DFT results

Q: What does r²SCAN+rVV10 give for Cd substituting for Mg in MgCuIn4 in I4/mcm (1 in 4)?
A: The density of states within about 0.4 eV of the Fermi energy is 0.278 states/eV per atom.

Task: estimate the r²SCAN+SOC result for Y5S6 in C2/m.
Answer: density of states within about 0.4 eV of the Fermi energy 0.349 states/eV per atom

Q: What does vdW-DF-C09 give for sulfur-site germanium (Ge_S) (site 3 of 4) in 6R-tantalum disulfide in R3m (1 out of 16)?
A: The density of states within about 0.4 eV of the Fermi energy is 0.522 states/eV per atom.

Task: estimate the HISS result for Se substituting for S (site 2 of 2) in HfZr3S6 in C2/m (1 in 18) (remark: doubtful: the cells may differ in a second way, such as a distortion that only some of them made, so their differences needn't come from the stated change).
Answer: density of states within about 0.4 eV of the Fermi energy 0.257 states/eV per atom

Task: estimate the LDA result for SbSe in Cm.
Answer: density of states within about 0.4 eV of the Fermi energy 0.182 states/eV per atom

Q: What does r2SCAN give for a neutral nickel vacancy defect (v_Ni) (4-fold site) in Zr2CoNi3Si4 in P-4m2 (periodic cell with 40 atoms)?
A: The density of states within about 0.4 eV of the Fermi energy is 0.387 states/eV per atom, the spin polarization near EF is 2.77 %, the M_tot per cell is 2.804 Bohr magnetons and the maximum site-projected spin moment is 0.673 Bohr magnetons.

Q: What does rVV10 give for Pt2Pd5Al in Pbam?
A: The density of states within about 0.4 eV of the Fermi energy is 1.050 states/eV per atom.

Q: What does HSE06 give for tellurium-site bromine (Br_Te) (site 1 of 2) in Y6GeTe3Se2 in C2/m (1 out of 9)?
A: The density of states within about 0.4 eV of the Fermi energy is 0.337 states/eV per atom.

Task: estimate the r2SCAN result for a neutral silver vacancy defect (v_Ag) (next to 4 Ag, 5 Ba and 1 Ga) in Ba3Ag8Ga3 in P-1 (periodic cell with 28 atoms).
Answer: density of states within about 0.4 eV of the Fermi energy 0.471 states/eV per atom

Task: estimate the r²SCAN+D3(BJ)-ATM result for a neutral nitrogen-on-carbon antisite (N_C) in Hf2CN in R3m (periodic cell with 28 atoms).
Answer: density of states within about 0.4 eV of the Fermi energy 0.295 states/eV per atom

Task: estimate the HISS result for iron-site aluminum (Al_Fe) (next to 8 Fe) in Fe6Co2PtNi in P4mm (16.7% Al substitution) (remark: doubtful: it relaxed to a cell whose proportions differ from the given one's by over 8%).
Answer: density of states within about 0.4 eV of the Fermi energy 0.204 states/eV per atom, spin polarization near EF 3.10 %, M_tot per cell 21.11 Bohr magnetons and maximum site-projected spin moment 3.599 Bohr magnetons

Q: What does HISS give for hafnium-site niobium (Nb_Hf) in Hf2AlGe4 in P-4m2 (1 out of 8)?
A: The density of states within about 0.4 eV of the Fermi energy is 0.206 states/eV per atom.